According to transition-state theory on optB88-vdW//r2SCAN+rVV10, HfCl4 adsorbed on a full inhibitor layer of phenylphosphonic acid (bound by PhPO3H2 → PC6H6O3* + ½ H2; 2.0 per nm²) on bare W(110) (1.48 nm² cell, gas at 10 Pa) (remark: not checked against measurements; with estimated vibrations) has a log10 of the equilibrium fractional coverage by the intact molecule, ignoring reactions (250 °C) of -2.0.

According to r2SCAN+rVV10, the reaction O-H* + Ru(acac)2(CO)2 → O-Ru(acac)(CO)2* + Hacac (Ru(acac)2(CO)2 = bis(acetylacetonato)dicarbonylruthenium) on H/O/TiN(111) with a full O layer on the next-layer N sites and an H:O ratio of 1:3, H sitting on O (lateral cell area: 1.62 nm²) (remark: not checked against measurements) has a reaction energy (from the separated reactants to the separated products) of -0.44 eV and a reaction energy (from the separated reactants to the separated products, with the surface annealed) of -0.66 eV.

According to optB88-vdW//r2SCAN+rVV10, (1-ethyl-1,4-cyclohexadiene)(ethylbenzene)ruthenium adsorbed on a full inhibitor layer of 3-hexyne (bound by hexyne → C6H9* + ½ H2; 2.7 per nm²), less one molecule per cell, on bare copper(111) (lateral cell area: 1.48 nm²) (remark: not checked against measurements) has a molecular adsorption energy (negative if bound) of -1.27 eV.

At the ωB97M-V//r2SCAN+rVV10 level, the reaction Mo(CO)6 → Mo(CO)5* + CO at a full inhibitor layer of octylphosphonic acid (bound by OctPO3H2 + OH* → PC8H18O3* + H2O; 4.1 per nm²), less one molecule per cell, on a-SiO2 with an OH site density of 4.1 sites/nm² (lateral cell area: 1.45 nm²) (remark: not checked against measurements; one patch of a glass that a learned potential made; the reference layer relaxed to a lower form; the slab has a lower form) shows a reaction energy (from the separated reactants to the adsorbed products) of 0.65 eV.